A neutral vacancy on the O sublattice (site 3 of 3) in orthorhombic Ti3HfO8 (Cmmm) (pure-element reservoirs, 24-atom supercell) was studied in optB88-vdW (remark: doubtful: it includes the strain energy of another functional's geometry), where its E_f equals 5.4 eV.
Within rev-vdW-DF2, neutral antisite Sb on the S sublattice in paraelectric antimony sulfide iodide (Pnma) (pure-element reservoirs, 24-atom supercell) is found to have an E_f of 1.8 eV.
Within PBE, a neutral vacancy on the Pb sublattice (site 2 of 2) in monoclinic SnPb4S2Se3 (C2/m) (pure-element reservoirs, 30-atom supercell) is found to have an E_f of 1.8 eV.
A neutral O self-interstitial in tetragonal Hf2GeSiO8 (I-4m2) (pure-element reservoirs, 48-atom supercell) was studied in PBEsol, where its E_f equals 2.1 eV.